## ordered Al0.5Ga0.5As (P4/mmm)
DFT (PBEsol) results
remark: doubtful
energy of mixing from AlAs and GaAs in the Fm-3m structure: 4.397 meV/atom

## ordered Al0.25Ga0.75As (Pm-3m)
DFT (PBE) results
energy of mixing from AlAs and GaAs in the Fm-3m structure: 5.526 meV/atom